First-principles data

Compound, Space group, Case, Method, Remark, Formation energy of H⁺ at hydrogen's donor level [eV]
SrTm₂O₄, Cmcm, interstitial hydrogen, "derived from HSE06, and from the study of a defect (r²SCAN, against HSE06's band edges)", 4f levels left out, 1.83
Tm2Be2O5, P-1, interstitial H, "derived from HSE06, and from the study of a defect (r²SCAN, against HSE06's band edges)", 4f levels left out, 1.36
La₃SbO₇, Cmcm, interstitial hydrogen, "derived from HSE06, and from the study of a defect (r²SCAN, against HSE06's band edges)", -, 1.78
ordered In₀.₅Ga₁.₅O₃, P1̄, interstitial hydrogen, "derived from HSE06, and from a hydrogen-like model (on r²SCAN's band mass), and from the study of a defect (r²SCAN, against HSE06's band edges)", -, 1.45
ErAlO₃ (erbium orthoaluminate), Pnma, interstitial hydrogen, "derived from HSE06, and from the study of a defect (r²SCAN, against HSE06's band edges)", 4f levels left out, 3.51
La₃ScO₆, R3̄, interstitial hydrogen, "derived from HSE06, and from the study of a defect (r²SCAN, against HSE06's band edges)", -, 1.52
BaHfGe₃O₉, P6̄c2, interstitial hydrogen, "derived from HSE06, and from the study of a defect (r²SCAN, against HSE06's band edges)", -, 1.62
RbGa₃O₅, Pbcm, interstitial hydrogen, "derived from HSE06, and from a hydrogen-like model (on r²SCAN's band mass), and from the study of a defect (r²SCAN, against HSE06's band edges)", -, 2.07
Zn2GeO4, R-3, interstitial H, "derived from HSE06, and from a hydrogen-like model (on r²SCAN's band mass), and from the study of a defect (r²SCAN, against HSE06's band edges)", -, 1.77
InAlO3, P63mc, interstitial H, "derived from HSE06, and from the study of a defect (r²SCAN, against HSE06's band edges)", -, 2.15
LaVO₄ (lanthanum orthovanadate), P2₁/c, interstitial hydrogen, "derived from HSE06, and from the study of a defect (r²SCAN, against HSE06's band edges)", -, 1.44
Pr₃ErO₆, R3̄, interstitial hydrogen, "derived from HSE06, and from the study of a defect (r²SCAN, against HSE06's band edges)", 4f levels left out, 1.51
LiInO₂ (lithium indate), I4₁/amd, interstitial hydrogen, "derived from HSE06, and from a hydrogen-like model (on r²SCAN's band mass), and from the study of a defect (r²SCAN, against HSE06's band edges)", -, 1.85
ErBO3, C2/c, interstitial H, "derived from HSE06, and from the study of a defect (r²SCAN, against HSE06's band edges)", 4f levels left out, 2.32